{"compound": "non-crystalline As2Se3", "system": "reaction As-As + HF → As-F + H-As of one molecule with one As-As bond, at one 2.46 Å bond picked as typical, with the attacked As bonded to 2 Se and 1 As, and the leaving As to 2 Se and 1 As at angles of 88° and 105° to the bond, at the transition state", "method": "r2SCAN+rVV10", "remark": "a learned potential made the glass; the highest of 2 saddles", "QTAIM charge of the attacked As center [e]": 0.59, "Bader charge q(As) of the leaving atom [e]": 0.37, "Bader charge of the fluorine from the molecule [e]": -0.71, "QTAIM charge of the transferred H atom [e]": 0.20}